First-principles data

Compound & Symmetry & Method & Remark & Mixing energy relative to YRe2SiC and YRe2SiB in the Cmcm structure [meV atom⁻¹] \\
\hline
Y2Re4Si2BC & C2/m, No. 12 & DFT-PBEsol & doubtful: the cell and its end members may not have kept one structure & -10.48 \\